{"formula": "Pd(001) surface", "case": "13.7 Å thick film", "xc": "PBE", "remark": "doubtful: it includes the strain energy of another functional's geometry", "surface energy γ [J/m^2]": 1.67, "measured": "Pd (fcc, Fm-3m): mean surface energy = 2.1 J/m²"}
{"formula": "orthorhombic Mg3CdH5F3", "sg": "Amm2, #38", "case": "neutral V_H defect (site 2 of 2), 24-atom supercell", "xc": "PBEsol", "net spin magnetisation per cell [Bohr magnetons]": 1, "highest spin moment of any atom [Bohr magnetons]": 0.033}
{"formula": "rhombohedral Li2PNbS6", "sg": "R3, #146", "xc": "HSE06@PBE", "computed band gap [eV]": 1.71}
{"formula": "trigonal MgZnO2(11-20) surface", "sg": "P3m1, #156", "case": "6.6 Å thick film", "xc": "WC", "ionization potential (IP) [eV]": 5.62}